HfZr2TiO8 (P-4m2) by r2SCAN -> enthalpy of formation -3.56 eV/atom
Al3Sn (I4/mmm) by PBE (remark: doubtful: it includes the strain energy of another functional's geometry) -> enthalpy of formation 0.16 eV/atom
Ba4HfSnO8 (C2/m) by PBEsol (remark: doubtful: it includes the strain energy of another functional's geometry) -> enthalpy of formation -2.81 eV/atom
Zr2VRu3Si3 (Amm2) by PBEsol -> enthalpy of formation -0.81 eV/atom